Simulation summary

[DFT-r2SCAN] Sr2HfO4 (space group Pbam): electron density of states mass = 0.62 m_e, effective density of conduction states at 300 K = 1.2e+19 per cm³, distance to the next conduction band = 0.47 eV, hole mass = 2.5 m_e, hole density of states mass = 2.9 m_e, effective density of valence states at 300 K = 1.3e+20 per cm³
[DFT-r2SCAN] Li3TbDy2Se6 (space group C2/m): electron density of states mass = 1.1 m_e, effective density of conduction states at 300 K = 3.1e+19 per cm³, distance to the next conduction band = 0.56 eV, hole mass = 0.76 m_e, hole density of states mass = 2.1 m_e, effective density of valence states at 300 K = 7.7e+19 per cm³
[r²SCAN+rVV10] Tl2TbDySe4 (space group P2/m): electron density of states mass = 3.0 m_e, effective density of conduction states at 300 K = 1.3e+20 per cm³, distance to the next conduction band = 0.02 eV, hole mass = 0.28 m_e, hole density of states mass = 0.30 m_e, effective density of valence states at 300 K = 4.2e+18 per cm³
[DFT-r2SCAN] Na10Be4Si4O17 (space group P-43m): electron density of states mass = 0.48 m_e, effective density of conduction states at 300 K = 8.5e+18 per cm³, distance to the next conduction band = 2.66 eV, hole mass = 3.0 m_e, hole density of states mass = 2.8 m_e, effective density of valence states at 300 K = 1.1e+20 per cm³
[r²SCAN+rVV10] RbCrSnS4 (space group Pm): electron density of states mass = 0.98 m_e, effective density of conduction states at 300 K = 2.4e+19 per cm³, distance to the next conduction band of its spin = 0.00 eV, hole mass = 1.3 m_e, hole density of states mass = 3.4 m_e, effective density of valence states at 300 K = 1.6e+20 per cm³
[DFT-r2SCAN] LiGaCl4 (space group P21/c): electron density of states mass = 0.72 m_e, effective density of conduction states at 300 K = 1.5e+19 per cm³, distance to the next conduction band = 0.26 eV, hole mass = 7.3 m_e, hole density of states mass = 8.1 m_e, effective density of valence states at 300 K = 5.8e+20 per cm³
[DFT-r2SCAN] K2BaCeO4 (space group P2/m): electron density of states mass = 21 m_e, effective density of conduction states at 300 K = 2.3e+21 per cm³, distance to the next conduction band = 0.01 eV, hole mass = 3.4 m_e, hole density of states mass = 6.2 m_e, effective density of valence states at 300 K = 3.8e+20 per cm³
[r²SCAN+rVV10] KHIF (space group Cm): electron density of states mass = 0.36 m_e, effective density of conduction states at 300 K = 5.3e+18 per cm³, distance to the next conduction band = 1.23 eV, hole mass = 2.9 m_e, hole density of states mass = 5.3 m_e, effective density of valence states at 300 K = 3.1e+20 per cm³
[r²SCAN+U] CoGaF5 (space group C2/c): electron density of states mass = 2.1 m_e, effective density of conduction states at 300 K = 7.4e+19 per cm³, distance to the next conduction band of its spin = 0.08 eV, hole density of states mass = 24 m_e, effective density of valence states at 300 K = 2.9e+21 per cm³, distance to the next valence band of its spin = 0.01 eV
[DFT-r2SCAN] Ca5V3O12F (space group P-1): electron density of states mass = 21 m_e, effective density of conduction states at 300 K = 2.5e+21 per cm³, distance to the next conduction band = 0.00 eV, hole mass = 12 m_e, hole density of states mass = 9.0 m_e, effective density of valence states at 300 K = 6.8e+20 per cm³
[r²SCAN+U] CrVAsO6 (space group P42nm): electron density of states mass = 4.6 m_e, effective density of conduction states at 300 K = 2.5e+20 per cm³, distance to the next conduction band of its spin = 0.46 eV, hole mass = 3.0 m_e, hole density of states mass = 4.4 m_e, effective density of valence states at 300 K = 2.3e+20 per cm³
[DFT-r2SCAN] BaLa2O4 (space group C2/c): electron density of states mass = 0.58 m_e, effective density of conduction states at 300 K = 1.1e+19 per cm³, distance to the next conduction band = 0.11 eV, hole mass = 3.3 m_e, hole density of states mass = 6.6 m_e, effective density of valence states at 300 K = 4.2e+20 per cm³